First-principles data

| Compound | Theory | Carbon-hydrogen distance in the activated complex (bond being broken) [angstrom] | Transition-state H–O distance for the bond being formed [angstrom] | ν‡ (magnitude of the imaginary frequency, fixed slab) [1/cm] | Transition-state net Bader charge of the adsorbate [e] | ZPE correction to Ea,fwd [eV] |
|---|---|---|---|---|---|---|
| CH2C(O)CHCO* + O* -> CHC(O)CHCO* + OH* on Ru (10-11) | rev-vdW-DF2 | 1.53 | 1.16 | 1212 | -2.01 | -0.17 |